We ran DFT (PBEsol) on Fe2PtNi3 in #123 (-2.4% (001) biaxial strain, out-of-plane dimension fixed) and found that its magnetic moment per atom is 1.17 μB per atom.

We ran mBJ on In4N3P in #8 and found that its calculated lowest direct band-gap energy E_dir is 0.352 eV.

We ran HSE06 hybrid DFT on BiIn2FeO6 in #146 (remark: not the ground state) and found that its c44 is 58.33 GPa, its highest spin magnetic moment among all atomic sites is 4.169 μ_B, its ν (Hill average) is 0.344, its polycrystalline longitudinal sound velocity is 5.696 km/s, its speed of sound (shear waves, polycrystal) is 2.776 km/s and its θ_D from the mean sound velocity is 396.1 K.

When rock-salt CaO in Fm-3m (-2.4% uniaxial strain along [110]) is calculated with r2SCAN meta-GGA, the calculated band gap is 4.11 eV. Measurements on unstrained CaO (Fm-3m) find a band gap of 7.0 eV.

We ran DFT (PBEsol) on La8Y2Sb2SeS3 in #12 and found that its average DOS within approximately ±0.4 eV of the Fermi level is 1.031 states/eV per atom.

We ran r2SCAN meta-GGA on Ti3NbRu3Co in #38 and found that its ΔE_f is -0.62 eV per atom.

When Sn3Se4Te2 in #156 (at 3 GPa) is calculated with r2SCAN+D3(BJ), the lattice constant a is 3.872 Å, the lattice parameter c is 18.13 Å, the calculated density is 6.540 g cm⁻³, the mean nearest-neighbour (NN) spacing is 2.782 Å and the average distance from the Sn site to its 6 nearest neighbors is 2.875 Å.

When Ba2AgSbO6 in #87 is calculated with AM05, the electron effective mass is 2.18 m₀.

When CH4N2S in Pmc21 (at 1 GPa) is calculated with HSE06+D3, the calculated lowest direct band-gap energy E_dir is 4.485 eV.

When Hf4WMn5 in #123 is calculated with PET-OMat-S (machine-learned potential), the atomic volume is 15.3 Å³/atom.

When GeH3BCl5PSn in #11 (at 1 GPa) is calculated with rVV10, the calculated lowest direct band-gap energy E_dir is 1.528 eV.

When MgPtNiIn in #216 (uniaxial strain ∥ [111]: +2%, transverse dimensions constant) is calculated with DFT (PBEsol), the average DOS within approximately ±0.2 eV of the Fermi level is 0.521 states/eV per atom, the Fermi velocity averaged over the Fermi surface is 6.573 10⁵ m/s, the total energy per atom referenced to zero strain is 3.960 meV atom⁻¹ and the uniaxial normal stress (compression negative) is 4.315 GPa.